When K2NaGa3Te6 (space group C2/m) is calculated with LDA (remark: doubtful: it includes the strain energy of another functional's geometry), the mixing energy relative to NaGaTe2 and KGaTe2 in the R-3m structure is 5.454 meV/atom.

When Ga3Na2KTe6 (space group C2/m) is calculated with WC (remark: doubtful: the cell and its end members may not have kept one structure), the mixing energy relative to NaGaTe2 and KGaTe2 in the R-3m structure is 5.448 meV/atom.